{"formula": "alpha-quartz SiO2", "case": "zirconium atom occupying a silicon lattice site complexed with a silicon vacancy defect, spin-polarized, total moment 1 μB at charge state +1 and 0 μB at charge state 0", "xc": "DD-r²SCAN", "configuration coordinate displacement ΔQ for the +1/0 transition [amu^½ Å]": 4.56, "maximum ionic displacement between the +1 and 0 charge states [angstrom]": 0.29}
{"formula": "wurtzite AlN", "sg": "P63mc", "case": "C on Al's site, net spin 1 μB at charge +2 and 0 μB at charge +1", "xc": "DD-r²SCAN", "configuration coordinate displacement ΔQ for the +2/+1 transition [amu^½ Å]": 3.80, "maximum ionic displacement between the +2 and +1 charge states [angstrom]": 0.64}
{"formula": "β-Si3N4", "sg": "P6_3/m", "case": "antisite silicon on the nitrogen sublattice complexed with a hydrogen interstitial defect, N site surrounded by 3 Si atoms averaging 1.74 Å away, m_tot(q = 0) = 0 μB, m_tot(q = -1) = 1 μB", "xc": "r²SCAN", "remark": "one charge is never the lowest (negative U)", "configuration coordinate displacement ΔQ for the 0/-1 transition [amu^½ Å]": 3.59, "maximum ionic displacement between the 0 and -1 charge states [angstrom]": 1.19}
{"formula": "Si-I", "case": "nitrogen substitutional complexed with an oxygen interstitial defect, spin-polarized, total moment 1 μB at charge state 0 and 0 μB at charge state -1", "xc": "HISS", "configuration coordinate displacement ΔQ for the 0/-1 transition [amu^½ Å]": 2.04, "maximum ionic displacement between the 0 and -1 charge states [angstrom]": 0.28}
{"formula": "beta-Ga2O3", "sg": "C2/m", "case": "sulfur atom occupying an oxygen lattice site complexed with a gallium vacancy defect, CN(Ga site) = 4 O at 1.84 Å on average, CN(O site) = 3 Ga at 1.87 Å on average, total moment 1 μ_B in the +2 charge state and 0 μ_B in the +1 charge state, using the metastable structure of the +1 charge state", "xc": "HSE06", "remark": "it has rearranged away from the named sites; one charge is never the lowest (negative U); the same atoms are lower as another defect", "configuration coordinate displacement ΔQ for the +2/+1 transition [amu^½ Å]": 4.39, "maximum ionic displacement between the +2 and +1 charge states [angstrom]": 0.34}
{"formula": "cubic Sc2O3", "sg": "Ia-3", "case": "magnesium atom occupying a scandium lattice site, Sc site surrounded by 6 O atoms averaging 2.12 Å away, m_tot(q = +1) = 2 μB, m_tot(q = 0) = 1 μB", "xc": "DD-r²SCAN", "remark": "the same atoms are lower as another defect", "configuration coordinate displacement ΔQ for the +1/0 transition [amu^½ Å]": 2.19, "maximum ionic displacement between the +1 and 0 charge states [angstrom]": 0.22}
{"formula": "HfZrO4", "sg": "Pc", "case": "gallium atom occupying a hafnium lattice site complexed with an oxygen vacancy defect, O site, 2 Hf + 1 Zr neighbours at a mean 2.11 Å, net moment 0 μB at charge -1 and 1 μB at charge -2", "xc": "HSE06", "configuration coordinate displacement ΔQ for the -1/-2 transition [amu^½ Å]": 4.40, "maximum ionic displacement between the -1 and -2 charge states [angstrom]": 0.44}
{"formula": "4H-SiC", "sg": "P63mc", "case": "interstitial Ru, net spin 1 μB at charge -1 and 0 μB at charge -2", "xc": "DD-r²SCAN", "configuration coordinate displacement ΔQ for the -1/-2 transition [amu^½ Å]": 2.91, "maximum ionic displacement between the -1 and -2 charge states [angstrom]": 0.32}